Task: estimate the r2SCAN-D4/SMD//B3LYP-D4 result for Ge–Si bond cleavage in GeH2F-SiH3 (a cluster model of SiGe) by OH⁻ in aqueous solution (associative pathway, 3 additional explicit waters, etchant concentration 1 mol/L) (remark: this method missed its lab check).
Answer: Gibbs energy of the reactant complex relative to the separated reactants (25 °C) 28.3 kJ/mol, Gibbs energy of the first intermediate relative to the separated reactants (adduct, 25 °C) -8.6 kJ/mol, Gibbs energy of the second intermediate relative to the separated reactants (with the bond broken and a new group on the center, 25 °C) 73.8 kJ/mol, Gibbs energy of the third intermediate relative to the separated reactants (with the bond broken and a new group on the center, 25 °C) 77.9 kJ/mol, Gibbs energy of the fourth transition state relative to the separated reactants (H transfer, 25 °C) 74.1 kJ/mol and Gibbs energy of the product complex relative to the separated reactants (25 °C) -24.1 kJ/mol

Task: estimate the HSE06+D3(BJ) result for a W vacancy near the interface of amorphous HfO2 on monolayer WSe2 (3.2 Å into the monolayer WSe2 from interface 1, at a site bonded to 6 Se) (remark: one site in one model; a metastable level; the carrier is trapped on other atoms nearby; the defect moves or rebonds away from this site; this method missed its lab check).
Answer: transition level above valence band of monolayer WSe2 (+1/0) 0.76 eV, transition level below conduction band of monolayer WSe2 (+1/0) 0.99 eV, transition level above valence band of amorphous HfO2 (+1/0) 3.11 eV, transition level below conduction band of amorphous HfO2 (+1/0) 2.44 eV, transition level above valence band of monolayer WSe2 (0/-1) 0.50 eV and transition level below conduction band of monolayer WSe2 (0/-1) 1.25 eV